Computed values

* Cu(111) (bare) versus SiOCH, represented by methylated amorphous SiO2 with 2.8 Si–CH3 and 1.4 OH per nm², initial uptake of bis(cyclopentadienyl)cobalt after the inhibitor aniline (100 Pa; a layer with a one-molecule gap in each cell wherever it stays), under 10 Pa of precursor: transition-state theory on r2SCAN+rVV10 (no better than guessing on published processes) (remark: this method missed its lab check on sticking probabilities; first steps on ideal surfaces, not a film's selectivity; one patch of a glass that a learned potential made; the slab may have a lower form; this approach missed its lab check on selectivity; uptake on Cu(111) is rough; uptake on SiOCH is rough) orders of magnitude by which uptake on Cu(111) is faster than on SiOCH at 150 °C -21.4, orders of magnitude by which uptake on Cu(111) is faster than on SiOCH at 250 °C -17.5, orders of magnitude by which uptake on Cu(111) is faster than on SiOCH at 350 °C 4.8
* a rearranged form of amorphous InGaZnO4 with OH, after adsorbing 6.9 HF per nm², 1.16 nm² cell: r2SCAN+rVV10 (remark: a rebuilt layer, which a real surface needn't reach; one patch of a glass that a learned potential made) number of broken back bonds per cell 8